hexagonal Nb₅Si₃, Si-site W, 16.7% W doping by r2SCAN meta-GGA -> near-Fermi-level density of states (DOS, window half-width ≈ 0.4 eV) 0.721 states/eV per atom